DFT results

[r²SCAN molecular dynamics] bare α-Al2O3(0001), recoil ejection of Al from the surface, Al sitting 1.01 Å below the top atom, 6-fold coordinated to substrate O, one run after a 25.2 eV kick straight out along the normal, lateral cell area 1.37 nm², 0 K: E⊥(Al) at t = 4.08 fs = 22.93 eV, E⊥(Al) at t = 8.41 fs = 20.39 eV, E⊥(Al) at t = 12.19 fs = 18.85 eV, E⊥(Al) at t = 17 fs = 15.85 eV, E⊥(Al) at t = 21.4 fs = 12.86 eV, E⊥(Al) at t = 27.4 fs = 9.45 eV